Compound  Symmetry  System  Functional  Remark  Specific surface energy [J m-2]
CSi₃  No. 156  (11-20) slab, 6.7 Å film  GGA-PBE  doubtful: it includes the strain energy of another functional's geometry  0.69